{"formula": "trigonal Zr7N9", "sg": "P-31m", "case": "face: (0 0 1)", "xc": "a learned potential, on slabs that it relaxed and DFT didn't", "mean surface energy of the equilibrium shape, from slabs that a learned potential relaxed and DFT didn't [J/m²]": 1.59, "share of the equilibrium shape on its main form of face, from slabs that a learned potential relaxed and DFT didn't [%]": 53, "flatness of the equilibrium shape, from slabs that a learned potential relaxed and DFT didn't": 1.38, "elongation of the equilibrium shape, from slabs that a learned potential relaxed and DFT didn't": 1, "sphericity of the equilibrium shape, from slabs that a learned potential relaxed and DFT didn't": 0.88, "share of the equilibrium shape on {001}, from slabs that a learned potential relaxed and DFT didn't [%]": 17}
{"formula": "tetragonal SnMgK2Se2S2", "sg": "P-42_1m", "xc": "a learned potential, on slabs that it relaxed and DFT didn't", "mean surface energy of the equilibrium shape, from slabs that a learned potential relaxed and DFT didn't [J/m²]": 0.38, "share of the equilibrium shape on its main form of face, from slabs that a learned potential relaxed and DFT didn't [%]": 47, "flatness of the equilibrium shape, from slabs that a learned potential relaxed and DFT didn't": 1, "elongation of the equilibrium shape, from slabs that a learned potential relaxed and DFT didn't": 2.02, "sphericity of the equilibrium shape, from slabs that a learned potential relaxed and DFT didn't": 0.87}
{"formula": "orthorhombic Mo13S25", "sg": "Pmma", "xc": "a learned potential, on slabs that it relaxed and DFT didn't", "mean surface energy of the equilibrium shape, from slabs that a learned potential relaxed and DFT didn't [J/m²]": 1.09, "share of the equilibrium shape on its main form of face, from slabs that a learned potential relaxed and DFT didn't [%]": 50, "flatness of the equilibrium shape, from slabs that a learned potential relaxed and DFT didn't": 1.41, "elongation of the equilibrium shape, from slabs that a learned potential relaxed and DFT didn't": 1.44, "sphericity of the equilibrium shape, from slabs that a learned potential relaxed and DFT didn't": 0.87}
{"formula": "tausonite (TiSrO3)", "xc": "a learned potential, on slabs that it relaxed and DFT didn't", "mean surface energy of the equilibrium shape, from slabs that a learned potential relaxed and DFT didn't [J/m²]": 1.36, "share of the equilibrium shape on its main form of face, from slabs that a learned potential relaxed and DFT didn't [%]": 42, "flatness of the equilibrium shape, from slabs that a learned potential relaxed and DFT didn't": 1, "elongation of the equilibrium shape, from slabs that a learned potential relaxed and DFT didn't": 1, "sphericity of the equilibrium shape, from slabs that a learned potential relaxed and DFT didn't": 0.97}